Computed values

Q: What does CCSD(T)//ωB97X-D3(BJ) give for the gas-phase dissociative ionization e⁻ + Al(MeCp) → Al⁺ + MeCp + 2 e⁻ (remark: not checked against measurements)?
A: The thermochemical threshold at 0 K is 9.91 eV.

Task: estimate the LAK result for ScRhSi2 [Pnma] (r2SCAN cell and atomic positions, with c > a > b).
Answer: a-axis ρ₀λ figure of merit in the constant-mean-free-path approximation 40.5 ×10⁻¹⁶ Ω m², ρ₀λ product along b (constant mean free path approximation) 22.3 ×10⁻¹⁶ Ω m², c-axis ρ₀λ figure of merit in the constant-mean-free-path approximation 125 ×10⁻¹⁶ Ω m² and ρλ product (constant mean free path, from the direction-averaged conductivity) 38.6 ×10⁻¹⁶ Ω m²

Task: estimate the HSE06 on r2SCAN geometries result for a Zn atom (bonded to 4 O; to 5 O without the defect; 2.34 Å from the defect) at an O vacancy (charge 0; the missing O was bonded to 2 In and 2 Zn; nearest metals Zn at 2.1 Å, In at 2.3 Å, Zn at 2.3 Å, In at 2.5 Å and Zn at 2.9 Å) in amorphous In-Ga-Zn oxide (In:Ga:Zn = 5:1:6) (remark: such values missed their lab check; a learned potential made the glass; it may ionize in a larger cell).
Answer: C_Q (e²qQ/h) of ⁶⁷Zn 45.5 MHz

Q: What does r2SCAN+rVV10 give for the band of the Hf-Cl stretch of Cl bonded to Hf (2 modes per cell) at the reacting site after the step HfCl4 → HfCl3* + Cl* on bare p(2x2) Ge(100) slab with buckled Ge–Ge dimers (A_cell = 1.3 nm²) (remark: the product may have lower forms)?
A: The harmonic vibrational frequency (intensity-weighted average) is 384 cm^-1.

Q: What does LAK on r2SCAN geometries give for an O atom (bonded to 3 In; 3.57 Å from the defect) at interstitial H (charge +1; as a hydroxyl; nearest metals In at 2.7 Å, In at 2.8 Å, In at 3.1 Å, In at 3.2 Å and In at 3.2 Å) in In2O3 (amorphous) (remark: such values missed their lab check; a learned potential made the glass; includes a lasting rearrangement of the glass)?
A: The ¹⁷O C_Q is 4.25 MHz.

Q: What does r2SCAN with half a core hole give for an O atom (neighbours Ga at 1.80 Å (which has 4 O), In at 2.14 Å (6 O), In at 2.15 Å (5 O)) in amorphous multicomponent oxide with In, Ga and Zn cations in a mole ratio of 1:2:1 (pristine structure from quench run 1, 1 eV line broadening, absolute energy scale set by the measured peak of ZnO) (remark: not checked against measurements; a learned potential made the glass)?
A: The O K-edge XANES peak height (absolute cross section, peak 1 of 2) is 1.05 Mb and the σ_peak (O K-edge, 2nd of 2 peaks) is 1.13 Mb.

Q: What does PBEsol ΔSCF on r2SCAN+rVV10 geometries give for an N atom (in C4H14N3Zr; bonded to 2 C and Zr; one of 2 alike) of the adsorbed product of the step O-Zr(NMe2)3* + NH3 → O-Zr(NH2)(NMe2)2* + HNMe2 (earlier: Zr(NMe2)4 binds at O-H and loses NMe2 as HNMe2) on OH-terminated α-cristobalite SiO2(101) bearing 4.9 single Si–OH groups per square nanometer (coverage 0.61 × 10¹⁴ cm⁻²) (remark: not checked against measurements; the product may have lower forms)?
A: The N 1s XPS chemical shift referenced to nitrogen bonded to 2 C and Zr in gaseous tetrakis(dimethylamido)zirconium(IV) is 0.18 eV.

Q: What does HSE06-D3(BJ)//r2SCAN+rVV10 give for the reaction Zr* + 4 F* + 2 NH3(g) → Zr vacancy + ZrF4(NH3)2(g) at a top Zr atom (originally bonded to already come out onto the surface, 6.4 Å from its site, and has 6 F) on surface-fluorinated monoclinic ZrO2(-111) (F coverage: 18.0 atoms/nm²) (reconstructed surface, 1.33 nm² cell) (remark: not checked against measurements; the surface has many rebuilt forms, and lower ones may exist; the surface is metastable, as it has a lower form)?
A: The total reaction energy per atom removed is 0.67 eV.

Task: estimate the r2SCAN+rVV10 result for TiCl4 adsorbed on bare β-Ga2O3(010) (coverage 0.73 per nm², intact) (remark: not checked against measurements; partly dissociated, with a bond stretched by over 18%; the surface is metastable, as it has a lower form; a bond of the surface opens).
Answer: E_ads (negative for stable adsorption) -3.40 eV

Task: estimate the LAK on r2SCAN geometries result for an O atom (bonded to 3 Ga at 1.81 to 1.94 Å) in amorphous multicomponent oxide with In, Ga and Zn cations in a mole ratio of 1:4:1 (quenched structure 1, no defects) (remark: such values missed their lab check; a learned potential made the glass).
Answer: ¹⁷O C_Q 4.60 MHz

Q: What does ωB97M(2)//PBE0-D3(BJ) give for the gas-phase reaction Si(NiPr2)(OMe)3 → Si(NHiPr)(OMe)3 + propene (remark: not checked against measurements)?
A: The heat of reaction at 298 K (ΔH, negative if exothermic) is 64.3 kJ mol⁻¹.

Task: estimate the r2SCAN result for Ru diffusion via vacancies in CuAl2 [I4/mcm] (substitutional on the Al site, paired with V_Al).
Answer: Bader atomic charge of ruthenium in the transition-state configuration -3.22 e, transition-state ruthenium magnetic moment 0.0 Bohr magnetons, V_rel (saddle point) 2.0 Å3, closest Ru-Cu contact in the saddle-point configuration 2.45 Å and closest Ru-Al contact in the saddle-point configuration 2.46 Å

Q: What does CCSD(T)//ωB97X-D3(BJ) give for the electron-induced dipolar dissociation of gaseous CF2ClBr into Cl⁻ and CF2Br⁺ (remark: not checked against measurements)?
A: The thermochemical threshold at 0 K is 8.25 eV.

Task: estimate the RPBE//rev-vdW-DF2 result for CCCCHO adsorbed on the Mo (110) facet (remark: the same calculation in rev-vdW-DF2 missed its lab check).
Answer: formation energy (gas-phase references: CH4, H2O, H2) 5.08 eV

Task: estimate the r2SCAN result for Mg2Ir5GeB2 [P4/mbm] (r2SCAN structure).
Answer: ⟨vF⟩ 8.23 ×10⁵ m/s

Q: What does r2SCAN+rVV10 give for Br2 adsorbate on the clean (111) surface of iridium (coverage 0.98 per nm², reacted: split into 2 × Br (on Ir), 1 Br-Br bond opened)?
A: The nonlocal correlation contribution to the adsorption energy (dispersion) is -0.50 eV.

Q: What does LAK on r2SCAN geometries give for an In atom (neighbours O at 2.09, 2.13, 2.16 and 2.20 Å; nearest metal Ga at 3.25 Å; 1.96 Å from the defect) with the most spin in its sphere at an O vacancy (charge +1; the missing O was bonded to 1 In and 2 Ga; nearest metals Ga at 1.8 Å, In at 2.0 Å, Ga at 2.5 Å, Ga at 3.4 Å and Ga at 3.5 Å) in non-crystalline In-Ga oxide of metal composition In:Ga = 1:5 (remark: a learned potential made the glass)?
A: The l = 0 component of the spin population in the atom's PAW augmentation sphere is 0.127 electrons, the p component of the local spin magnetization in the PAW sphere is 0.066 electrons and the d spin density integrated over the atom's PAW sphere is 0.008 electrons.

Q: What does harmonic transition-state theory on RPBE//rev-vdW-DF2 give for the reaction cyclo[CCCH2CHCHCCHCH]* → cyclo[CCCH2CHCCCHCH]* + H* on Al/Ir-terminated IrAl(110)?
A: The log₁₀ of the forward rate constant kf (s⁻¹) at 200 °C is 2.8, the log₁₀ of the forward rate constant kf (s⁻¹) at 300 °C is 4.7, the log₁₀ of the forward rate constant kf (s⁻¹) at 400 °C is 6.0 and the log10 of the reverse reaction rate per site in s⁻¹ at unit coverages and 300 °C is 1.9.

Task: estimate the r2SCAN+rVV10 with PBEsol's Born charges and ε∞ result for an anatase cell of 8 TiO2 units with bismuth replacing 1 of the titanium atoms and 1 H in the interstices (lowest-energy configuration found, relaxed to zero stress, space group P1, parent anatase axes with a ≤ b, single domain at 0 K and constant strain) (remark: this method missed its lab check; the cell is polar, so this may be a frozen ferroelectric's response).
Answer: avg. static dielectric constant κ 39.9, total (electronic + ionic) dielectric constant along a 37.0, static relative permittivity along the b axis 54.1 and total (ionic + electronic) dielectric constant in the c direction 28.6

Q: What does PBE0-D3(BJ) give for gaseous [B(NHtBu)3]2 (remark: a species has a lower, rearranged form)?
A: The permanent electric dipole moment is 0.00 D, the ε_HOMO is -5.92 eV, the calculated HOMO-LUMO energy gap is 5.62 eV, the zero-point energy (ZPE) is 2214.5 kJ mol⁻¹, the standard entropy S° at 298 K is 1009 J/(mol K) and the harmonic IR peak position of the most intense band is 1532 cm^-1.

Q: What does optB88-vdW//rev-vdW-DF2 give for *SiH3I → *SiH3 + *I on NiSi2(111) (Si-terminated) (remark: not checked against measurements)?
A: The ΔEr (each adsorbed species calculated separately) is -0.99 eV.

Task: estimate the transition-state theory on r2SCAN+rVV10 result for the reaction [C4H9S]* + Ru(chd)(CO)3 → [C4H9S]Ru(chd)(CO)2* + CO (Ru(chd)(CO)3 = tricarbonyl(1,3-cyclohexadiene)ruthenium) at a full inhibitor layer of butanethiol (bound by BuSH → C4H9S* + ½ H2; 5.6 per nm²) on bare TiN(100) (1.78 nm² cell, gas at 10 Pa) (remark: not checked against measurements; from a constrained structure, not a true saddle; its electronic state is in doubt; the final products' energy is unknown; the reference layer relaxed to a lower form; with estimated vibrations).
Answer: common logarithm of the net per-site reaction rate in s⁻¹ at 150 °C, competition from other reactions ignored -64.6, common logarithm of the net per-site reaction rate in s⁻¹ at 250 °C, competition from other reactions ignored -52.8 and common logarithm of the net per-site reaction rate in s⁻¹ at 350 °C, competition from other reactions ignored -44.8

Task: estimate the r2SCAN result for SiC [P6_3mc] (4H, equibiaxial tensile strain in the (10-10) plane, out-of-plane stress relaxed).
Answer: stored elastic energy when biaxially strained by 12% 416.0 meV per atom and stored elastic energy when biaxially strained by 14% 540.0 meV per atom

Q: What does CCSD(T)//ωB97X-D3(BJ) give for gaseous Si2H5Cl (name: chlorodisilane) (remark: not checked against measurements)?
A: The vertical detachment energy (VDE) of the anion is 1.66 eV.